[DFT-LDA] triclinic SiGe3S4Se4 (space group P1) (remark: doubtful: it includes the strain energy of another functional's geometry): E_f = -0.32 eV/atom
[r2SCAN meta-GGA] monoclinic Sr2AlGeAs (space group P21/m): E_f = -0.85 eV/atom
[HSE06 hybrid DFT] IrCo (space group I41/amd) (remark: doubtful: it includes the strain energy of another functional's geometry): E_f = 0.05 eV/atom
[rVV10] monoclinic Ca2LaInSe4 (space group P2/m) (remark: doubtful: it includes the strain energy of another functional's geometry): E_f = -1.66 eV/atom
[r2SCAN meta-GGA] orthorhombic Pd4Te (space group Fdd2) (remark: doubtful: it includes the strain energy of another functional's geometry): E_f = -0.18 eV/atom
[DFT (PBEsol)] tetragonal TaNbW2Ru4Co8 (space group I4mm): E_f = -0.13 eV/atom
[HSE06 hybrid DFT] tetragonal Mg4Pt5Cu (space group P4/mmm) (remark: doubtful: it includes the strain energy of another functional's geometry): E_f = -0.83 eV/atom
[DFT-LDA] hexagonal ZrNi3Ge2 (space group P63/mmc) (remark: doubtful: it includes the strain energy of another functional's geometry): E_f = -0.54 eV/atom
[r2SCAN meta-GGA] Co4Pd3Ni3 (space group P3m1): E_f = 0.07 eV/atom
[MACE-MPA-0 (machine-learned potential)] rhombohedral Cr3C2 (space group R-3c): E_f = -0.11 eV/atom; vs measured: Cr3C2 (orthorhombic, Pnma): formation enthalpy = -21.01 kcal/mol
[PET-OMat-S (machine-learned potential)] orthorhombic Pd2Au5Zn (space group Pbam): E_f = -0.20 eV/atom
[DFT-LDA] trigonal AuCu2InSn4 (space group P-3m1) (remark: doubtful: it includes the strain energy of another functional's geometry): E_f = 0.02 eV/atom
[r2SCAN+D3(BJ)] monoclinic GeSeS (space group Pc): E_f = -0.37 eV/atom
[OFR2] tetragonal IrGaAl4 (space group I41/amd) (remark: doubtful: it includes the strain energy of another functional's geometry): E_f = -0.46 eV/atom
[PET-MAD-S 1.6 (machine-learned potential)] monoclinic Mg2AgInS4 (space group Cm): E_f = -1.11 eV/atom
[DFT-LDA] tetragonal Co3Zn (space group P4/mmm) (remark: doubtful: it includes the strain energy of another functional's geometry): E_f = 0.04 eV/atom